Computed values

| crystal | space group | system | functional | remark | highest zone-center phonon frequency [cm-1] |
|---|---|---|---|---|---|
| Ir2Cu5 | R-3m | - | PET-OMat-S (machine-learned potential) | without LO-TO splitting | 246 |
| Zr$_3$Fe$_2$Co | P4/mmm | - | PBEsol | without LO-TO splitting | 237 |
| NbCo$_4$Al$_3$ | P4/mmm | - | MACE-MPA-0 (machine-learned potential) | without LO-TO splitting | 370 |
| NbAg$_2$ | Immm | - | LDA | without LO-TO splitting | 196 |
| In$_3$BAs$_4$ | Imm2 | - | PET-MAD-S 1.6 (machine-learned potential) | without LO-TO splitting | 832 |
| dhcp Al | - | +2.25% isotropic strain within the (0001) plane | r2SCAN | without LO-TO splitting | 347 |
| Ta$_5$WMo$_4$ | P4/mmm | - | EAM (force field) | without LO-TO splitting | 219 |
| V$_5$MoFe$_4$ | P4/mmm | - | rVV10 | without LO-TO splitting | 322 |
| CaLa$_2$IrO$_6$ | R$\bar{3}$ | - | PBEsol | without LO-TO splitting | 671 |
| Cu$_2$Bi$_2$O$_2$SSe | P4mm | - | MACE-MPA-0+D3(BJ) (machine-learned potential) | without LO-TO splitting | 416 |
| PtHg$_8$ | I4/mmm | - | PET-OMAD-S (machine-learned potential) | without LO-TO splitting | 96 |
| C$_7$H$_{10}$N$_2$O$_2$ | P$\bar{1}$ | - | r2SCAN+D3(BJ) | without LO-TO splitting | 3310 |
| CaLaNi$_4$Ge$_4$ | P4/mmm | - | PBEsol | without LO-TO splitting | 256 |
| YCo$_2$Ge$_2$ | I4/mmm | - | r2SCAN | without LO-TO splitting | 305 |
| Zr$_2$PdSi$_2$ | C2/m | - | SevenNet-0 (machine-learned potential) | without LO-TO splitting | 418 |
| ZnMn2SnO6 | R3 | spins ferromagnetic | PBEsol | without LO-TO splitting | 575 |